Simulation summary

Compound, Space group, Functional, Magnetization μ_0M (r2SCAN) [T]
Rb2MnBr4, I4/mmm, r²SCAN, 0.00